{"formula": "Ga4InP5", "sg": "I-4", "xc": "PBE", "remark": "doubtful: it includes the strain energy of another functional's geometry", "E_f [eV atom⁻¹]": -0.36}
{"formula": "MgBaTe2O7", "sg": "Ama2", "xc": "PBEsol", "remark": "doubtful: it includes the strain energy of another functional's geometry", "E_f [eV atom⁻¹]": -1.89}
{"formula": "WMo3S8", "sg": "P-6m2", "xc": "rSCAN", "remark": "doubtful: it includes the strain energy of another functional's geometry", "E_f [eV atom⁻¹]": -0.99}
{"formula": "defect antifluorite CoLi6O4", "xc": "PBE", "E_f [eV atom⁻¹]": -1.67}
{"formula": "In2TeSe", "sg": "P-6m2", "xc": "LDA", "remark": "doubtful: it includes the strain energy of another functional's geometry", "E_f [eV atom⁻¹]": -0.35}
{"formula": "ZrTa3Si4", "sg": "Pmmm", "xc": "PET-OMat-S (machine-learned potential)", "E_f [eV atom⁻¹]": -0.28}
{"formula": "K2FCl", "sg": "P4/mmm", "xc": "PBEsol", "E_f [eV atom⁻¹]": -2.26}
{"formula": "Zr2Ti3N5", "sg": "R-3m", "xc": "LDA", "E_f [eV atom⁻¹]": -2.14}
{"formula": "HgCd3S3Se", "sg": "Pm", "xc": "PBE+D3", "E_f [eV atom⁻¹]": -0.62}
{"formula": "PbBaF4", "sg": "P4/nmm", "xc": "LAK", "remark": "doubtful: it includes the strain energy of another functional's geometry", "E_f [eV atom⁻¹]": -3.51}
{"formula": "Ba4CaCr5O15", "sg": "P4/m", "xc": "PBE+U", "E_f [eV atom⁻¹]": -2.52}
{"formula": "MgBaS2", "sg": "R-3m", "xc": "PET-OMAD-S+D3(BJ) (machine-learned potential)", "E_f [eV atom⁻¹]": -1.84}
{"formula": "Ru2TaTi", "sg": "P4/mmm", "xc": "PBEsol", "E_f [eV atom⁻¹]": -0.52}
{"formula": "B2 PdCa", "xc": "r2SCAN", "E_f [eV atom⁻¹]": -0.66}
{"formula": "L12 Pt3Zn", "sg": "Pm-3m", "xc": "PBE", "remark": "doubtful: it includes the strain energy of another functional's geometry", "E_f [eV atom⁻¹]": -0.34}
{"formula": "ZnPbBi2", "sg": "P4/mmm", "xc": "LDA", "E_f [eV atom⁻¹]": 0.18}
{"formula": "Li2PdH4", "sg": "I4/mmm", "xc": "PET-OMat-S (machine-learned potential)", "E_f [eV atom⁻¹]": -0.34}
{"formula": "Ru2Cu3AgS6", "sg": "C2/m", "xc": "rev-vdW-DF2", "E_f [eV atom⁻¹]": -0.19}
{"formula": "Cr3La5P", "sg": "P6_3/mcm", "xc": "PBE", "E_f [eV atom⁻¹]": 0.10}
{"formula": "NbTaN2", "sg": "P-6m2", "xc": "WC", "remark": "doubtful: it includes the strain energy of another functional's geometry", "E_f [eV atom⁻¹]": -1.10}
{"formula": "Zr2TiSe6", "sg": "Immm", "xc": "MACE-MPA-0 (machine-learned potential)", "E_f [eV atom⁻¹]": -0.94}
{"formula": "KAsSiO", "sg": "R3m", "xc": "LAK", "remark": "doubtful: it includes the strain energy of another functional's geometry", "E_f [eV atom⁻¹]": -0.68}
{"formula": "Zr3Se", "sg": "P6322", "xc": "r2SCAN", "remark": "doubtful: it includes the strain energy of another functional's geometry", "E_f [eV atom⁻¹]": -0.51}
{"formula": "Sr2CsAsI2", "sg": "P-6m2", "xc": "PBEsol", "E_f [eV atom⁻¹]": -1.47}
{"formula": "Al2CoRu", "sg": "P4/mmm", "xc": "r2SCAN", "remark": "doubtful: it includes the strain energy of another functional's geometry", "E_f [eV atom⁻¹]": -0.61}
{"formula": "AlMg2Sr", "sg": "P4/mmm", "xc": "PET-MAD-S 1.6 (machine-learned potential)", "E_f [eV atom⁻¹]": 0.03}
{"formula": "AlGaPSb", "sg": "Pmm2", "xc": "PET-MAD-S 1.6 (machine-learned potential)", "E_f [eV atom⁻¹]": -0.36}
{"formula": "PtCoFe", "sg": "I4mm", "xc": "MACE-MPA-0 (machine-learned potential)", "E_f [eV atom⁻¹]": -0.09}
{"formula": "Cu3Ni", "sg": "Pmm2", "xc": "PBEsol", "E_f [eV atom⁻¹]": 0.02}
{"formula": "InLiOTe", "sg": "Pmm2", "xc": "PBE", "remark": "doubtful: it includes the strain energy of another functional's geometry", "E_f [eV atom⁻¹]": -0.89}
{"formula": "HfNbTa4C4", "sg": "C2/m", "xc": "WC", "remark": "doubtful: it includes the strain energy of another functional's geometry", "E_f [eV atom⁻¹]": -0.74}
{"formula": "Co7InO12", "sg": "Im-3", "xc": "PBE+U", "E_f [eV atom⁻¹]": -1.26}